formula & space group & case & method & remark & mh* (harmonic average over directions) [m₀] \\
\hline
KAlSe2 & I4/mcm & - & r2SCAN & doubtful & 1.208 \\
KAgHgS2 & C2/m & +3% biaxial strain in the (010) plane, other dimensions held & r2SCAN & doubtful & 0.351 \\